We ran r2SCAN meta-GGA on La3Ni2B2N3 (I4/mmm) and found that its ΔEf is -1.15 eV atom⁻¹. We ran r2SCAN meta-GGA on Ga2OF4 (P21/c) and found that its ρ_calc is 5.15 g/cm³, its decomposition energy (negative if stable) is 35 meV per atom and its cohesive energy (E_coh) is 4.39 eV atom⁻¹. When 2H-tungsten ditelluride is calculated with HSE06 hybrid DFT, the computed minimum vertical gap between the valence and conduction bands is 1.35 eV. We ran r2SCAN+rVV10 on Tl₃AsS₃ (P2₁3, no. 198) (temperature: 300) and found that its c-axis lattice thermal conductivity at room temperature from the Boltzmann transport equation with r2SCAN is 0.40 W/m-K. We ran r2SCAN meta-GGA on ScHfCo₄ (F-43m, no. 216) and found that its shear modulus is 51 GPa and its Young modulus is 138 GPa. We ran Boltzmann equation in r2SCAN on Be4Ge3O10 (Pmn21) (temperature: 300) and found that its orientation-averaged phonon thermal conductivity at room temperature from r²SCAN Boltzmann transport calculations is 19.83 W/m-K, its lattice thermal conductivity along the least conductive direction at room temperature (r2SCAN) is 8.90 W/m-K, its κph anisotropy ratio (max/min, 300 K, r2SCAN-BTE) is 3.40, its average frequency-normalised phonon linewidth at room temperature (Boltzmann transport, r2SCAN) is 0.83 % and its off-diagonal share of the lattice thermal conductivity at room temperature from r2SCAN Boltzmann transport is 4.25 %. We ran HSE06 hybrid DFT on Be₄Se₃S (P-43m, no. 215) (temperature: 300) and found that its HSE06 κph(300 K) along the crystallographic c axis from the Peierls–Boltzmann equation is 70.01 W/m-K. When sodium ferrate (Cmcm, no. 63) is calculated with r2SCAN+U, the ρ_calc is 2.94 g/cm³ and the decomposition energy (negative if stable) is 127 meV per atom. We ran r2SCAN, Reuss's bound at 300 K on Hf2TiTaAl3 (P6mm) and found that its BR (300 K, r2SCAN) is 133.1 GPa. When CsGa3F9 (P6/mmm) is calculated with G0W0 from r2SCAN, the reduction in band dispersion at EF by G₀W₀ corrections to r²SCAN is -3 %, the r2SCAN+G0W0 occupied QP bandwidth is 2.07 eV and the G0W0 quasiparticle weight at the Fermi level (r2SCAN starting point) is 0.60. We ran r2SCAN meta-GGA on Heusler Fe₂TiSn and found that its maximum on-site magnetic moment is 2.19 μ_B, its net magnetization is 0.00 T and its magnitude of the spin polarization at the Fermi level is 0.00 %. We ran ensemble Monte Carlo (on r2SCAN's valleys corrected by HSE06) on Li₄Zn₅In₂SnN₈ (P-42m, no. 111) (bands: hse06, direction: fastest, kelvin: 300, field: 300, length: 50) and found that its peak drift velocity vp of electrons is 3.36 10⁷ cm/s, its electric field to reach 90% of the maximum electron drift velocity is 51 kV/cm, its electron ⟨v⟩ over the first 50 nm travelled at F = 300 kV/cm is 4.81 10⁷ cm/s and its electron drift mobility in the field direction from Monte Carlo simulation is 2600 cm2/V·s. We ran AMSET (on r2SCAN's bands) on Y₂GaSbO₇ (Imma, no. 74) (wavelength: 248, thickness: 2000, diameter: 50, bias: 3, gap: HSE06, bands: semilocal, shift: -0.8) (remark: with an input set by hand) and found that its photodiode electron mobility μn is 62.0 cm2/V·s and its μp in the photodiode is 7.8 cm2/V·s. When antimony telluroiodide (Pnma, no. 62) (carriers: electrons) is calculated with HSE06 hybrid DFT, the me* (HSE06, lightest direction) is 0.23 mₑ, the me* (HSE06, heaviest direction) is 0.77 mₑ, the assured HSE06 electron DOS effective mass is 0.71 mₑ, the electron Fermi-surface complexity factor calculated with the HSE06 hybrid functional is 5.8, the assured HSE06 conduction-band complexity factor is 1.4 and the HSE06 minimum direct CB1–CB2 splitting near the CBM is 0.00 eV. We ran r2SCAN meta-GGA on Ag₂MgGeTe₄ (I-4, no. 82) and found that its ρ_calc is 5.35 g/cm³, its decomposition energy (negative if stable) is 4 meV per atom and its cohesive energy (E_coh) is 2.88 eV atom⁻¹. We ran r2SCAN+U on CoTiTa₂O₈ (C2/m, no. 12) and found that its compression modulus is 211 GPa.